Simulation summary

Compound; Case; Theory; Remark; Transition level above valence band of Si (0/-1) [eV]
N atom with a dangling bond and two back bonds to Si near the boundary between nitridated SiO2 and the (001) Si substrate; 2.0 Å into the amorphous SiO2 from interface 2; HSE; "one site in one model; one charge is only metastable; this method missed its lab check"; -0.24